According to HSE06 hybrid DFT, LaZn2Al2 in I4/mmm has an average DOS within approximately ±0.2 eV of the Fermi level of 0.247 states/eV per atom.